Pnnm RuP2(101) on Ibam SiSe2(010) was studied in r2SCAN+rVV10, where its ideal work of separation (W_sep) equals 0.60 J/m2, its shortest distance across the interface equals 2.53 Å and its potential step due to the interface dipole equals 0.65 eV.
Within r2SCAN with hybrid band edges, a-Ti0.8Si0.2O1.71N0.19 on top of GaN (remark: a learned potential made the glass; this method failed a lab check: barrier for electrons) is found to have a conduction band offset (Ti0.8Si0.2O1.71N0.19 relative to GaN) of 0.743 eV.